With GGA-PBEsol, we obtain for a V_In^0 center (site 1 of 3) in In3Sc2YN6 (P3m1) (36-atom supercell) (remark: doubtful: the moment doesn't fit the electron count, so bands are partly filled on this k-mesh) a total magnetic moment per cell of 1.183 Bohr magnetons and a maximum atom-resolved spin moment of 0.219 Bohr magnetons. With rev-vdW-DF2, we obtain for FeCl3 (iron(III) chloride) (P312) a unit-cell parameter a of 6.035 Å, a cell parameter along the c axis of 17.24 Å, a crystallographic density Dx of 2.973 g/cm3, a mean nearest-neighbor separation of 2.387 Å and a mean spacing of neighbouring layers of 5.746 Å. In the lab, FeCl3 (R-3) shows a density of 2.9 g/cm³ (given as specific gravity).